Calculated properties

We ran rev-vdW-DF2 on Ru in place of one Nb atom 1.2 Å below the Si-terminated NbSi2(10-12) surface and found that its nearest Ru–Nb separation is 3.03 Å.